{"compound": "hexagonal ordered Ti0.75Hf0.25", "space_group": "P63/mmc", "method": "PBEsol+DMFT", "largest screened d-shell local moment in the paramagnetic phase [Bohr magnetons]": 0.157, "largest instantaneous d-shell magnetic moment [Bohr magnetons]": 1.661, "quasi-particle mass in units of the bare band mass": 1.184}
{"compound": "trigonal Y3PTe2", "space_group": "P-3m1", "method": "LDA", "DOS within ~0.4 eV of EF [states/eV per atom]": 0.481}
{"compound": "hexagonal barium strontium zirconium arsenide (BaSrZr2As4)", "space_group": "P-6m2", "system": "1 + 1 superlattice", "method": "SevenNet-0 (machine-learned potential)", "E_f [eV per atom]": -1.12}
{"compound": "cristobalite-type GeO2", "space_group": "P41212", "method": "GLLB-SC", "directionally averaged hole effective mass (harmonic mean) [m_0]": 3.207}